Simulation summary

| Compound | Space group | System | Method | Remark | Result |
|---|---|---|---|---|---|
| Hf2MnIr | Fm-3m | Ni substituting for Ir, 1 in 8 | HSE06 hybrid DFT | doubtful | net spin magnetization integrated over the cell 1.872 Bohr magnetons; highest spin magnetic moment among all atomic sites 1.148 Bohr magnetons |
| MoO2Cl2 | - | H replacing O (H_{O}) (site 2 of 2) in a sheet, on 1 of 8 sublattice sites | DFT (PBEsol) | doubtful: the moment doesn't fit the electron count, so bands are partly filled on this k-mesh | net spin magnetization integrated over the cell 0.556 Bohr magnetons; highest spin magnetic moment among all atomic sites 0.126 Bohr magnetons |
| Ba2SrCaS4 | No. 10 | As replacing S (As_{S}) (next to 3 Ba, 1 Ca and 2 Sr), on 1 of 16 sublattice sites | r2SCAN meta-GGA | - | net spin magnetization integrated over the cell 1 Bohr magnetons |
| AgGaTe2 | No. 122 | Co replacing Ga (Co_{Ga}), on 1 of 8 sublattice sites | r2SCAN meta-GGA | - | net spin magnetization integrated over the cell 2.002 Bohr magnetons; highest spin magnetic moment among all atomic sites 1.974 Bohr magnetons |
| CeRh2Si2 | No. 139 | Ag replacing Rh (Ag_{Rh}), on 1 of 10 sublattice sites | DFT (PBEsol) | - | net spin magnetization integrated over the cell 1.113 Bohr magnetons; highest spin magnetic moment among all atomic sites 0.225 Bohr magnetons |
| Ru5Co | No. 155 | neutral Ru vacancy (V_{Ru}) (next to 2 Co and 10 Ru), 24 atoms per supercell | DFT (PBEsol) | doubtful | net spin magnetization integrated over the cell 1.216 Bohr magnetons; highest spin magnetic moment among all atomic sites 0.462 Bohr magnetons |
| Ba3Y2MoO9 | No. 164 | neutral Y-on-Ba antisite defect (Y_{Ba}) (site 1 of 2), 30 atoms per supercell | DFT-LDA | doubtful | net spin magnetization integrated over the cell 0.391 Bohr magnetons; highest spin magnetic moment among all atomic sites 0.134 Bohr magnetons |
| InSnVBr6 | No. 149 | Cl replacing Br (Cl_{Br}), on 1 of 18 sublattice sites | r²SCAN+D3(BJ)-ATM | - | net spin magnetization integrated over the cell 6 Bohr magnetons; highest spin magnetic moment among all atomic sites 2.296 Bohr magnetons |
| W2Mo2S7Te | Pm | Bi substituting for Mo (next to 5 S and 1 Te), 1 in 4 | TASK | doubtful | net spin magnetization integrated over the cell 0.324 Bohr magnetons; highest spin magnetic moment among all atomic sites 0.193 Bohr magnetons |
| enargite-type Cu3PS4 | - | Fe replacing P (Fe_{P}), on 1 of 4 sublattice sites | r2SCAN meta-GGA | - | net spin magnetization integrated over the cell 3 Bohr magnetons; highest spin magnetic moment among all atomic sites 3.259 Bohr magnetons |
| Zn3Mo2O9 | No. 11 | As replacing O (As_{O}) (site 7 of 7), on 1 of 18 sublattice sites | N12 | - | net spin magnetization integrated over the cell 1 Bohr magnetons; highest spin magnetic moment among all atomic sites 0.300 Bohr magnetons |
| MoSCl3 | P-1 | O substituting for Cl (site 2 of 3), 1 in 24 | rVV10 | - | net spin magnetization integrated over the cell 7 Bohr magnetons; highest spin magnetic moment among all atomic sites 0.736 Bohr magnetons |
| Sr2SiS4 | No. 11 | Bi replacing S (Bi_{S}) (site 2 of 3), on 1 of 16 sublattice sites | DFT-LDA | - | net spin magnetization integrated over the cell 1 Bohr magnetons; highest spin magnetic moment among all atomic sites 0.436 Bohr magnetons |
| CaMg2MnSe4 | No. 69 | Bi replacing Se (Bi_{Se}) (next to 1 Ca, 4 Mg and 1 Mn), on 1 of 16 sublattice sites | DFT-LDA | - | net spin magnetization integrated over the cell 0.992 Bohr magnetons; highest spin magnetic moment among all atomic sites 4.333 Bohr magnetons |
| wolframite-type ZnMoO4 | - | Re replacing Zn (Re_{Zn}), on 1 of 4 sublattice sites | DFT (PBEsol) | doubtful | net spin magnetization integrated over the cell 0.500 Bohr magnetons |
| rhombohedral GeTe | - | Co replacing Ge (Co_{Ge}), on 1 of 16 sublattice sites | BEEF-vdW | doubtful: the moment doesn't fit the electron count, so bands are partly filled on this k-mesh | net spin magnetization integrated over the cell 2.499 Bohr magnetons; highest spin magnetic moment among all atomic sites 1.884 Bohr magnetons |
| stannite Cu2ZnGeS4 | No. 121 | Re replacing Zn (Re_{Zn}), on 1 of 5 sublattice sites | DFT-LDA | doubtful | net spin magnetization integrated over the cell 0.000 Bohr magnetons; highest spin magnetic moment among all atomic sites 0.000 Bohr magnetons |
| Tl3FeCl5 | No. 69 | Cd replacing Tl (Cd_{Tl}) (9-fold site), on 1 of 12 sublattice sites | DFT (PBEsol) | - | net spin magnetization integrated over the cell 15 Bohr magnetons; highest spin magnetic moment among all atomic sites 3.198 Bohr magnetons |
| Li2Ti6O13 | C2/m | N substituting for O (site 2 of 7), 7.69% N | r2SCAN meta-GGA | - | net spin magnetization integrated over the cell 1 Bohr magnetons; highest spin magnetic moment among all atomic sites 0.543 Bohr magnetons |
| Ga4NP3 | No. 160 | Si replacing P (Si_{P}) (site 2 of 3), on 1 of 12 sublattice sites | rMS-RPBEl | doubtful: the moment doesn't fit the electron count, so bands are partly filled on this k-mesh | net spin magnetization integrated over the cell 0.646 Bohr magnetons; highest spin magnetic moment among all atomic sites 0.103 Bohr magnetons |
| CoSb2O3Br2 | - | F replacing O (F_{O}) (site 2 of 2) in a sheet, on 1 of 12 sublattice sites | DFT (PBEsol) | not the ground state | net spin magnetization integrated over the cell 11 Bohr magnetons; highest spin magnetic moment among all atomic sites 2.315 Bohr magnetons |
| Na2LaYSe4 | No. 10 | Sb replacing Se (Sb_{Se}) (next to 1 La, 3 Na and 2 Y), on 1 of 16 sublattice sites | MS1 | - | net spin magnetization integrated over the cell 1 Bohr magnetons; highest spin magnetic moment among all atomic sites 0.269 Bohr magnetons |
| wurtzite MgTe | - | Br replacing Te (Br_{Te}), on 1 of 18 sublattice sites | r2SCAN meta-GGA | doubtful: the moment doesn't fit the electron count, so bands are partly filled on this k-mesh | net spin magnetization integrated over the cell 0.746 Bohr magnetons; highest spin magnetic moment among all atomic sites 0.021 Bohr magnetons |
| Mo4SSe2Te5 | No. 156 | neutral F interstitial defect (F_{i}), 36 atoms per supercell | r2SCAN meta-GGA | doubtful | net spin magnetization integrated over the cell 0.370 Bohr magnetons; highest spin magnetic moment among all atomic sites 0.096 Bohr magnetons |
| Al8C3N4 | No. 166 | Mn replacing Al (Mn_{Al}) (next to 1 C and 3 N), on 1 of 24 sublattice sites | optPBE-vdW | doubtful | net spin magnetization integrated over the cell 3.601 Bohr magnetons |
| In5Ga3Se5S3 | No. 156 | N replacing S (N_{S}) (site 1 of 3), on 1 of 9 sublattice sites | r²SCAN+D3(BJ) | doubtful | net spin magnetization integrated over the cell 0.125 Bohr magnetons; highest spin magnetic moment among all atomic sites 0.047 Bohr magnetons |
| WMoS2Te2 | No. 164 | Br replacing Te (Br_{Te}) (site 2 of 2), with 6.25% bromine | r²SCAN+rVV10 | doubtful | net spin magnetization integrated over the cell 0.140 Bohr magnetons; highest spin magnetic moment among all atomic sites 0.033 Bohr magnetons |
| BaO6Br2 | No. 15 | neutral Ba vacancy (V_{Ba}), 36 atoms per supercell | r²SCAN+D4 | - | net spin magnetization integrated over the cell 2 Bohr magnetons; highest spin magnetic moment among all atomic sites 0.135 Bohr magnetons |
| baddeleyite-type TiO2 | No. 14 | Y replacing Ti (Y_{Ti}), with 25% yttrium | PBEsol+U | - | net spin magnetization integrated over the cell 1 Bohr magnetons; highest spin magnetic moment among all atomic sites 0.495 Bohr magnetons |
| KNaLaTaO5 | No. 129 | Ti replacing Ta (Ti_{Ta}), on 1 of 4 sublattice sites | r2SCAN meta-GGA | - | net spin magnetization integrated over the cell 1 Bohr magnetons; highest spin magnetic moment among all atomic sites 0.221 Bohr magnetons |
| anti-ReO3 Cu3N | - | Mo replacing Cu (Mo_{Cu}), on 1 of 24 sublattice sites | WC | doubtful: the moment doesn't fit the electron count, so bands are partly filled on this k-mesh | net spin magnetization integrated over the cell 1.242 Bohr magnetons; highest spin magnetic moment among all atomic sites 0.851 Bohr magnetons |
| LiRuBi2O6 | P21/c | neutral O vacancy (4-fold site), 40-atom cell | r2SCAN meta-GGA | not the ground state | net spin magnetization integrated over the cell 10 Bohr magnetons; highest spin magnetic moment among all atomic sites 1.588 Bohr magnetons |